Within LAK on r²SCAN geometries, an O atom (bonded to 1 In and 3 Zn at 1.96 to 2.16 Å) in amorphous oxide with a metal composition of In:Ga:Zn = 2:1:2 (pristine structure from quench run 6) (remark: such values missed their lab check; a learned potential made the glass) is found to have a quadrupole coupling C_Q of ¹⁷O of 2.99 MHz. An O atom (neighbours Ga at 1.91 Å (which has 4 O), Ga at 1.94 Å (5 O), Ga at 2.02 Å (4 O), Zn at 2.35 Å (4 O)) in a-GaZnO (Ga:Zn = 1:2) (quench 7, defect-free, rearranged to lower energy, 1 eV broadening, energies calibrated to expt. ZnO peak) was studied in r²SCAN with a full core hole (remark: such values missed their lab check; a learned potential made the glass), where its onset of the O K-edge absorption (where the cross-section reaches 0.25 Mb) equals 532.76 eV, its centroid of the O K-edge absorption (over 528 to 548 eV) equals 538.61 eV, its peak energy of the O K-edge absorption (1st of 2 peaks) equals 534.8 eV and its peak energy of the O K-edge absorption (2nd of 2 peaks) equals 537.7 eV. An O atom (bonded to 2 In and 2 Zn; 3.15 Å from the defect) at interstitial H (charge -1; as H on metal; nearest metals Zn at 1.6 Å, In at 1.9 Å, Zn at 2.2 Å, Zn at 3.1 Å and In at 3.2 Å) in amorphous In-Zn oxide (In:Zn = 1:5) was studied in HSE06 on r²SCAN geometries (remark: such values missed their lab check; a learned potential made the glass; usually not the lowest form at this charge; includes a lasting rearrangement of the glass), where its quadrupole coupling C_Q of ¹⁷O equals -3.39 MHz. tetragonal (P42/nmc) ZrO2 doped with 12.5 at.% Ti (cation basis) (polar-phase (001) in-plane lattice, ε_∥ = 0%, this phase in its lowest-energy epitaxial orientation, single quasirandom Zr28Ti4O64 supercell) was studied in r²SCAN+rVV10, where its mean Bader charge of O equals -1.32 e. Within r²SCAN+rVV10, the band of the antisymmetric N-H stretch of weakly hydrogen-bonded NH2 bonded to Hf and Si (one mode per cell) at the reacting site before the step N-Hf(NH2)(NMe2)2* + NH3 → N-Hf(NH2)2(NMe2)* + HNMe2 (earlier: Hf(NMe2)4 binds at N-H and loses NMe2 as HNMe2, then NH3 replaces the grafted group's NMe2 with NH2, releasing HNMe2) on β-phase Si3N4 (0001) surface with areal densities of 6.0 NH2/nm² and 6.0 NH/nm² (A_cell = 1.5 nm²) (remark: not checked against measurements) is found to have an infrared intensity (per cell, field normal to the surface) of 0.3 km/mol. Within r²SCAN with semicore states, a Ga atom (bonded to 4 O at 1.81 to 1.90 Å) in amorphous oxide with a metal composition of In:Ga:Zn = 3:2:1 (pristine structure from quench run 7) (remark: such values missed their lab check; a learned potential made the glass; the sign means little, as η is near 1) is found to have a quadrupole coupling C_Q of ⁷¹Ga of 14.0 MHz. an extra Ga atom in amorphous Ti38B25N37 (relaxed from the largest voids, mean over sites) was studied in RPBE on r²SCAN geometries (remark: the same calculation in r2SCAN missed its lab check; a learned potential made the glass; some hops end in hardly any well; single hops understate the barrier to diffusion), where its barrier of the easiest single hop equals 1.00 eV and its solution energy at the easiest hop's saddle (against bulk Ga) equals 2.26 eV. O-deficient orthorhombic Pca2_1 ZrO2 with uncompensated vacancies on 1.56% of the O sites (lattice-matched to the (001) plane of the polar phase at +2% biaxial strain, in its own lowest-energy orientation, Zr32O63 supercell) was studied in HSE06 on r²SCAN+rVV10 geometries (remark: not checked against measurements), where its calculated band gap (counting any defect levels) equals 2.23 eV. An yttrium substitutional on cadmium (YCd) in ordered Mg0.75Cd0.25Te (P-43m) (ordered alloy, at the chemical-potential limit that minimizes the defect formation energy, μ_Y = -2.67 eV and μ_Cd = 0 eV referenced to the elements) was studied in r²SCAN+rVV10 with HSE06 band edges + a polaron self-interaction correction (remark: not checked against measurements), where its formation energy with Fermi level at valence band top (charge 0) equals 2.18 eV. A fluorine interstitial adjacent to substitutional selenium (F_i–Se_Si) in Si-I (N↑ − N↓ equivalent to 0 μB at q = +1 and 1 μB at q = 0) was studied in hybrid DFT (HSE06) (remark: it has rearranged away from the named sites; depends on the cell's size; from an extrapolated curve; such barriers missed their lab check, and real ones can be far lower), where its classical capture barrier from the configuration-coordinate curves (electron capture at charge +1) equals 0.03 eV. the reaction AlH(CH3)2* → AlH(CH3)* + CH3* on Al/Ni-terminated NiAl(110) precovered with 2.4 dmap per nm² (1.64 nm² cell, dmap: 1-dimethylamino-2-propoxide) was studied in rev-vdW-DF2 (remark: this method missed its lab check on clean surfaces' barriers; the layer rearranges into a higher form than its reference, and a lower one may exist; an adsorbed state may be short-lived; the layer has a lower arrangement that the search missed), where its activation barrier from the adsorbed reactant equals 0.76 eV. A Cl atom (bonded to Mo; Cl-Mo 2.32 Å) of intact adsorbed MoO2Cl2 on GaN(10-10), with one NH2 on each top Ga and one H on each top N (coverage 1.01 per nm²) was studied in PBEsol ΔSCF on r²SCAN+rVV10 geometries (remark: not checked against measurements), where its core-level Cl 2p3/2 binding-energy shift (relative to Cl bonded to Mo in gaseous MoO2Cl2) equals -3.92 eV. A C atom (bonded to H, 2 C and La; one of 15 alike) of intact adsorbed LaCp3 on hydroxylated α-Al2O3(0001) slab carrying 15.3 bridging OH groups per square nanometer of surface (0.73 nm⁻² coverage) was studied in r²SCAN ΔSCF on r²SCAN+rVV10 geometries (remark: not checked against measurements; less sure, as electrons probably drifted into a level that the hole pulls down), where its core-level C 1s binding-energy shift (relative to C bonded to H, 2 C and La in gaseous LaCp3) equals -1.43 eV and its final-state (screening) part of the C 1s shift (relative to C bonded to H, 2 C and La in gaseous LaCp3) equals -0.72 eV. Within HSE06 on r²SCAN+rVV10 geometries, polar orthorhombic ZrO2 (space group 29) with cation-site Gd at 12.5% and compensating O vacancies on 3.12% of the O sublattice (polar-phase (111) in-plane lattice, ε_∥ = +2%, this phase in its lowest-energy epitaxial orientation, single quasirandom Zr28Gd4O62 supercell) (remark: not checked against measurements; the best-oriented polar phase is strongly distorted; 4f levels left out) is found to have a calculated band gap (counting any defect levels) of 5.06 eV. Within r²SCAN+rVV10, the MoCl5 + bare rutile TiO2(110) system (molecular adsorption, coverage 0.87 nm⁻²) (remark: not checked against measurements; depends on the slab's thickness; at best metastable, as a reacted form is lower in r2SCAN+rVV10) is found to have an adsorption energy (negative if bound) of -1.02 eV. Within LAK on r²SCAN geometries, an O atom (bonded to 1 In, 1 Ga and 2 Zn; 2.86 Å from the defect) at interstitial H (charge -1; as a hydroxyl; nearest metals Ga at 2.3 Å, Zn at 2.6 Å, In at 2.7 Å, Ga at 2.8 Å and In at 2.8 Å) in amorphous oxide with a metal composition of In:Ga:Zn = 3:1:2 (remark: such values missed their lab check; a learned potential made the glass; it may ionize in a larger cell; metals trap two of the electrons, and in HSE06 such forms are almost never as stable as charge +1) is found to have a quadrupole coupling C_Q of ¹⁷O of 1.84 MHz.